DFT results

single gas-phase pair of neutral Tl and Bi atoms, collision treated classically, repulsive wall only, lowest state found, as a function of relative translational energy by scalar-relativistic r²SCAN (remark: not checked against measurements) -> σm at 100 eV 6.34 Å², σm at 300 eV 4.28 Å², σm at 1000 eV 2.55 Å², σm at 3000 eV 1.46 Å²
single gas-phase pair of neutral As and Cd atoms, collision treated classically, repulsive wall only, lowest state found, as a function of relative translational energy by scalar-relativistic CCSD(T) (remark: not checked against measurements) -> σm at 100 eV 4.53 Å², σm at 300 eV 2.93 Å²
single gas-phase pair of neutral Ge atoms, collision treated classically, repulsive wall only, lowest state found, as a function of relative translational energy by scalar-relativistic Hartree-Fock (remark: not checked against measurements) -> σm at 100 eV 3.73 Å², σm at 300 eV 2.35 Å², σm at 1000 eV 1.33 Å², σm at 3000 eV 0.680 Å²
an isolated pair of neutral Li and Co atoms, lowest electronic state found, classical scattering by the repulsive part of the potential, by centre-of-mass energy by scalar-relativistic CCSD(T) (remark: not checked against measurements; less sure, as one determinant describes the pair poorly) -> σm at 100 eV 1.43 Å², σm at 300 eV 0.724 Å², σm at 1000 eV 0.298 Å², σm at 3000 eV 0.115 Å²
an isolated pair of neutral Cd and Xe atoms, lowest electronic state found, classical scattering by the repulsive part of the potential, by centre-of-mass energy by scalar-relativistic MP2 (remark: not checked against measurements) -> σm at 100 eV 5.67 Å², σm at 300 eV 3.65 Å²
single gas-phase pair of neutral As and La atoms, collision treated classically, repulsive wall only, lowest state found, as a function of relative translational energy by scalar-relativistic r²SCAN (remark: not checked against measurements) -> σm at 100 eV 5.20 Å², σm at 300 eV 3.21 Å², σm at 1000 eV 1.75 Å², σm at 3000 eV 0.921 Å²
an isolated pair of neutral S and Xe atoms, lowest electronic state found, classical scattering by the repulsive part of the potential, by centre-of-mass energy by scalar-relativistic PBE0 (remark: not checked against measurements) -> σm at 100 eV 4.73 Å², σm at 300 eV 2.79 Å², σm at 1000 eV 1.38 Å², σm at 3000 eV 0.654 Å²
single gas-phase pair of neutral B and Cs atoms, collision treated classically, repulsive wall only, lowest state found, as a function of relative translational energy by scalar-relativistic PBE0 (remark: not checked against measurements; the basis may hold a barely bound electron too tightly) -> σm at 1000 eV 0.740 Å², σm at 3000 eV 0.308 Å²
single gas-phase pair of neutral Ge and Sb atoms, collision treated classically, repulsive wall only, lowest state found, as a function of relative translational energy by scalar-relativistic MP2 (remark: not checked against measurements) -> σm at 100 eV 4.58 Å², σm at 300 eV 2.95 Å²
single gas-phase pair of neutral Ne and Hg atoms, collision treated classically, repulsive wall only, lowest state found, as a function of relative translational energy by scalar-relativistic r²SCAN (remark: not checked against measurements) -> σm at 100 eV 3.72 Å², σm at 300 eV 2.21 Å², σm at 1000 eV 1.13 Å², σm at 3000 eV 0.558 Å²
an isolated pair of neutral Ar and Zr atoms, lowest electronic state found, classical scattering by the repulsive part of the potential, by centre-of-mass energy by scalar-relativistic CCSD(T) (remark: not checked against measurements) -> σm at 100 eV 4.29 Å², σm at 300 eV 2.52 Å², σm at 1000 eV 1.24 Å², σm at 3000 eV 0.592 Å²
single gas-phase pair of neutral K and Se atoms, collision treated classically, repulsive wall only, lowest state found, as a function of relative translational energy by scalar-relativistic Hartree-Fock (remark: not checked against measurements) -> σm at 100 eV 4.12 Å², σm at 300 eV 2.39 Å², σm at 1000 eV 1.14 Å², σm at 3000 eV 0.556 Å²